PBEsol (partly with r²SCAN force constants) + T-matrix and Boltzmann transport predicts that sodium replacing silicon in 4H-silicon carbide [#186] (1×10²⁰ cm⁻³ defects of charge -3 on quasi-cubic Si sites of the 4H lattice, mean over crystal directions, ignoring scattering by free carriers) (remark: the same calculation in r2SCAN missed its lab check on dopants that give free carriers; the defect's scattering is probably a little low; from a small supercell, whose images affect the defect strongly) has a lattice thermal conductivity at 300 K (free paths limited by boundaries to 20 nm) of 23.8 W/(m K), a lattice thermal conductivity at 300 K (free paths limited by boundaries to 100 nm) of 50.4 W/(m K) and a lattice thermal conductivity at 300 K (free paths limited by boundaries to 1000 nm) of 98.9 W/(m K).